Simulation summary

monoclinic Ba3Si4P6 (space group No. 11) by r2SCAN meta-GGA (remark: no self-trapped carrier was found) => STH binding energy 0.00 eV
tetragonal CdZn4Se4S (space group No. 82) by r2SCAN+rVV10 (remark: no self-trapped carrier was found) => STH binding energy 0.00 eV
triclinic Hf3SnO8 (space group No. 1) by r2SCAN meta-GGA => STH binding energy 0.612 eV, STH level depth 1.72 eV
Ge2SiS6 (space group Ibam) by r2SCAN meta-GGA (remark: no self-trapped carrier was found) => STH binding energy 0.00 eV